First-principles data

tetragonal RuIr<sub>2</sub>Si<sub>6</sub> [I4/mmm, #139], at the lattice parameters of RuCo<sub>2</sub>Si<sub>6</sub> by LDA => density of states within about 0.2 eV of the Fermi energy 0.372 states/eV per atom
orthorhombic Ni<sub>3</sub>Fe [Pmmn, #59] by r²SCAN => density of states within about 0.2 eV of the Fermi energy 0.710 states/eV per atom, spin polarisation near the Fermi level -62.82 %, largest local magnetic moment (spin contribution) 3.112 Bohr magnetons [measured: Ni3Fe (Cu3Au type, Pm-3m): ordered moment = 2.97 μB (for Fe, ordered, neutron diffraction)]
orthorhombic GePbCSn [Pmm2, #25] by GGA-PBE => density of states within about 0.2 eV of the Fermi energy 0.373 states/eV per atom, average electron speed at the Fermi level 6.022 10⁵ m/s
orthorhombic WP<sub>2</sub> [Cmc2<sub>1</sub>, #36], uniaxial strain ε = +1% along [010] by GGA-PBE => density of states within about 0.2 eV of the Fermi energy 0.188 states/eV per atom, total energy per atom referenced to zero strain 1.709 meV per atom, tension-positive uniaxial stress 3.641 GPa